First-principles data

YBiAsCl3 in P-3
functional: r2SCAN+rVV10
calculated density: 4.24 g/cm³
energy relative to competing phases: 74 meV per atom
cohesive energy per atom: 4.06 eV/atom

Pb<sub>2</sub>Ru<sub>2</sub>O<sub>7</sub> in Fd-3m
functional: hybrid DFT (HSE06)
theoretical band gap: 0.00 eV

Ta<sub>5</sub>Se<sub>2</sub>(001) in I4/mmm
functional: r2SCAN+D4
surface formation energy: 0.20 J/m2

Ni<sub>3</sub>B<sub>4</sub> in Immm
functional: DFT (PBEsol)
enthalpy of formation: -0.10 eV/atom

MgZnO<sub>2</sub> in P4/mmm
functional: an optimally tuned hybrid (PBE-based, with a spin-orbit correction)
theoretical difference between the minimum direct gap and the fundamental gap with the optimally tuned hybrid functional: 1.16 eV

PtCu<sub>2</sub>Be<sub>9</sub>(112) in P-4m2
functional: DFT (r2SCAN)
surface formation energy: 2.36 J/m2

Zr<sub>2</sub>TaRe<sub>3</sub>(21-31) in R-3m
functional: DFT (r2SCAN)
surface formation energy: 3.02 J/m2

Ac3AgS2 in Cmcm, (131) surface
functional: r2SCAN+rVV10
surface formation energy: 0.90 J/m2

HfMoO<sub>4</sub> in I4<sub>1</sub>md
functional: DFT (r2SCAN)
average volume per atom: 12.0 Å3/atom

ThTc<sub>3</sub>B<sub>2</sub> in P6/mmm
functional: DFT (r2SCAN)
remark: the magnetic order is undecided
maximum atomic magnetic moment μ<sub>max</sub>: 0.23 μB
saturation magnetization: 0.00 T
abs(P(E<sub>F</sub>)): 0.00 %
energy change from FM to the most stable non-FM ordering: -1 meV per magnetic atom

SrAs<sub>2</sub>O<sub>6</sub> in P6<sub>3</sub>/mcm
functional: hybrid DFT (HSE06)
theoretical band gap: 5.57 eV

Y<sub>5</sub>Zr<sub>4</sub>N<sub>8</sub>F<sub>2</sub>(0001) in R-3m
functional: r2SCAN+rVV10
E<sub>vac</sub> − E<sub>F</sub>: 3.04 eV